First-principles data

AgCuAl$_2$ [Fm$\bar{3}$m] / PET-OMat-S (machine-learned potential) / mean atomic volume 15.0 Å³/atom
SiGe7 [Pmm2] / mBJ / theoretical band gap 0.47 eV
CsCl-type nickel monoaluminide / DFT (PBE) (remark: doubtful) / average Fermi velocity 6.809 10⁵ m/s
CsKFCl [P4/mmm] / DFT (PBEsol) / density 2.945 g cm⁻³ / average distance from each atom to its closest neighbor 2.961 Å / a-axis lattice constant 4.643 Å / unit-cell parameter c 5.922 Å / mean bond length between the K site and its 6 nearest neighbours 3.176 Å
PNbS$_4$ [I$\bar{4}$], +2% biaxial strain in the (001) plane, other dimensions held / SevenNet-l3i5 (machine-learned potential) / energy difference ΔE with respect to the unstrained lattice 1.403 meV/atom / average in-plane normal stress (+ tensile, − compressive) 0.369 GPa
ordered Mg$_{0.5}$Zn$_{0.5}$F$_2$ [P$\bar{4}$2$_1$m] / PBE+D3 / theoretical E$_g$^dir 5.003 eV
SnBr2, sheet / PW91 (remark: without LO-TO splitting) / ω$_{max}$(Γ) 157 cm^-1
Li3N [P6/mmm], -1% biaxial strain in the (0001) plane / DFT (PBEsol) (remark: without LO-TO splitting) / ω$_{max}$(Γ) 683 cm^-1